{"compound": "Sc5Y", "space_group": "R32, #155", "method": "r2SCAN meta-GGA", "total magnetic moment per atom [μB per atom]": 0.68}
{"compound": "Ru6V5W", "space_group": "P2/m, #10", "method": "r2SCAN meta-GGA", "total magnetic moment per atom [μB per atom]": 0.00}
{"compound": "Ba4CeO12V3", "space_group": "Im-3m, #229", "method": "r2SCAN+U", "total magnetic moment per atom [μB per atom]": 0.15}
{"compound": "Ti2Fe2RhIrGa2", "space_group": "P-4m2", "method": "r2SCAN meta-GGA", "total magnetic moment per atom [μB per atom]": 0.00}